DFT results

Within DFT-HSE06, Cs2Mg2SnTe4 (C2/m) is found to have a calculated band gap of 1.74 eV.